Simulation summary

r2SCAN+rVV10 run on SnGe3Se3Te (#6), substitutional antimony impurity at the germanium site (Sb_Ge) (site 3 of 3), 8.33% Sb finished: unit cell dimension a = 4.748 angstrom, b-axis length = 3.942 angstrom, unit-cell parameter c = 11.08 angstrom, average distance from the dopant site to its 3 nearest neighbors = 2.727 angstrom, ΔV_atom/V_atom = -0.019 %
GGA-PBEsol run on CrPO5 (Cc), neutral P-on-Cr antisite, 28-atom cell, from the pure elements finished: ΔEf = 0.80 eV